Computed values

When tetragonal Ag1 Al2 Cu2 [P4/mbm] is calculated with r2SCAN, the mean Bader atomic volume of copper is 17.6 Å^3, the mean Bader atomic volume of silver is 18.2 Å^3 and the mean Bader atomic volume of aluminum is 8.8 Å^3.

When NiPdAgIn [F-43m] is calculated with r2SCAN, the mean Bader atomic volume of nickel is 13.3 Å^3, the mean Bader atomic volume of palladium is 17.0 Å^3, the mean Bader atomic volume of silver is 16.1 Å^3 and the mean Bader atomic volume of indium is 15.8 Å^3.

When orthorhombic Au2 Ba1 P4 [Fddd] is calculated with r2SCAN, the mean Bader atomic volume of barium is 26.8 Å^3, the mean Bader atomic volume of gold is 26.2 Å^3 and the mean Bader atomic volume of phosphorus is 21.0 Å^3.

We ran r2SCAN on rhombohedral Mn3 Zr1 [R-3m] and found that its mean Bader atomic volume of zirconium is 16.1 Å^3 and its mean Bader atomic volume of manganese is 16.0 Å^3.